First-principles data

Compound	System	Theory	Remark	Result
reaction Si2H6* → SiH3SiH2* + H* on Si-terminated tetragonal MoSi2(112) precovered with 1.8 C6H6 per nm²	1.65 nm² surface supercell	rev-vdW-DF2	not checked against measurements; an adsorbed state may be short-lived	ΔE of reaction with adsorbates at infinite separation -0.72 eV
hydrogen-passivated Si(100)-2×1 surface with one hydrogen atom on each dimer atom	etch step (*Si)2(*SiH)SiH + H(g) → (*Si)2SiH2 + *SiH• (H• breaking the Si-Si dimer bond; biaxially strained by +2%), 1.23 nm² supercell	HSE06-D3(BJ)//r2SCAN+rVV10	not checked against measurements	ΔE_rxn from isolated reactants to product -1.28 eV
conversion of cyclo[C(CH3)N(CH3)SiN(CH3)]* into SiN(C(CH3)(NCH3))(CH3)* on nickel(111)	-	optB88-vdW//rev-vdW-DF2	not checked against measurements	ΔE of reaction with adsorbates at infinite separation -0.25 eV
AlN(10-10), with one F on each top Al and one H on each top N	etch step *Al + *NH2 + HCl(g) → *Al-Cl + NH3(g) (HCl turning NH2 into NH3; once the site has reacted with 1 HCl), 0.93 nm² cell	rev-vdW-DF2//r2SCAN+rVV10	not checked against measurements; includes the relief of any strain from the step before	reaction energy from separated reactants to separated products -0.64 eV; reaction energy ΔE_r (free reactants to adsorbed products, desorption excluded) -0.46 eV